Calculated properties

Rh(111) with 1.0 F per nm² on its terrace, etch step *RhF + *F → RhF2(g) (the Rh is an adatom, and takes F from the terrace), 0.99 nm² cell by transition-state theory on r2SCAN+rVV10 (remark: not checked against measurements; a higher saddle may lie on the way; r2SCAN+rVV10's magnetism here may be an artefact; the products lie above the transition state) => log10 of the rate constant of crossing the barrier in s⁻¹ (25 °C) 9.1, log10 of the rate constant of crossing the barrier in s⁻¹ (250 °C) 10.6, log10 of the rate constant of crossing the barrier in s⁻¹ (600 °C) 11.4
bare W(110), reaction SiH2I2 → SiH2I* + I* at a full inhibitor layer of (dimethylamino)trimethylsilane (bound by SiMe3(NMe2) → SiC5H14N* + ½ H2; 2.0 per nm²), 1.48 nm² cell by rev-vdW-DF2//r2SCAN+rVV10 (remark: not checked against measurements; the inhibitors move aside, over an unknown barrier; the top may be a constrained point on the way into the layer) => transition-state energy (relative to the separated reactants) 0.27 eV
initially unpassivated aluminum (111) surface with iodine adsorbed to an areal density of 4.8 atoms/nm², removal of one surface atom as AlI3(g), cell area 0.83 nm² by r2SCAN+rVV10 (remark: not checked against measurements; an upper bound) => removal energy (at the easiest site found, with any ligands taken from the surface) 2.03 eV
F/a-SiO2 at 4.1 F atoms nm⁻², Cl atom (bonded to Si of the surface) of reacted MoOCl4 (split into Cl3MoO (on O) and Cl (on Si)), θ = 0.69 nm⁻² by r2SCAN+rVV10 (remark: one small patch, and a learned potential made the glass; the surface is metastable, as it has a lower form; other products may be lower) => bond length Cl-Si (to the surface) 2.04 Å, height above the adsorbate-free surface's top heavy atom -1.7 Å
H-passivated Ge(110), reaction SnCl4(g) + H* → SnCl3* + HCl(g) (exchange with a surface group; the two bonds swap partners) at a surface Ge atom, surface supercell of 1.36 nm² by HSE06-D3(BJ)//r2SCAN+rVV10 (remark: not checked against measurements) => adsorption energy before reaction (negative if bound) -0.50 eV, reaction energy (from the separated reactants to the separated products) -0.58 eV, reaction energy (from the separated reactants to the adsorbed products, before desorption) -0.86 eV, desorption energy of the gaseous product 0.28 eV
a-In–Ga–Zn–O with cation ratio In:Ga:Zn = 5:1:6, Zn atom (bonded to 4 O; 2.97 Å from the defect) at interstitial H (charge +1; as a hydroxyl; nearest metals Zn at 2.4 Å, Zn at 2.6 Å, In at 2.7 Å, In at 2.9 Å and Zn at 3.0 Å) by LAK on r2SCAN geometries (remark: such values missed their lab check; a learned potential made the glass) => quadrupole coupling C_Q of ⁶⁷Zn 31.6 MHz
gas-phase reaction CoF2 → CoF + F by optB88-vdW//PBE0-D3(BJ) => reaction enthalpy at 298 K 524.1 kJ/mol
5-atom In cluster adsorbed on H-passivated Si(100)-2×1, one H bonded to every dimer atom, minimum-energy configuration found, non-reacted with the surface by rev-vdW-DF2 (remark: the same calculation in r2SCAN+rVV10 missed its lab check; a larger cell may hold a lower, longer shape; rests on an intact structure that is metastable against reacting with the surface; a cluster reacted with the surface in this method; the flat form isn't level) => binding energy per atom against isolated adatoms (positive if bound) 0.44 eV, energy to detach one atom as an isolated adatom 0.55 eV, binding energy per atom against free atoms (positive if bound) 1.54 eV, energy to split into adsorbed clusters of 3 and 2 atoms 0.77 eV